Calculated properties

At the r2SCAN+rVV10 level, bare α-quartz SiO2(0001), closed by siloxane bridges (remark: a thin slab's edges, which may be those of its other face) shows a valence band maximum relative to the vacuum level of -8.75 eV and a conduction band minimum relative to the vacuum level of -2.25 eV.

According to rev-vdW-DF2, free-standing monolayer WS2 (2H) under 4% biaxial tension (remark: such values missed their lab check) has an EV relative to E_vac of -5.74 eV.